rhombohedral SnTiN2 (R-3m) was studied in r2SCAN meta-GGA, where its density of states within about 0.2 eV of the Fermi energy equals 0.161 states/eV per atom and its avg. Fermi velocity vF equals 2.868 10⁵ m/s.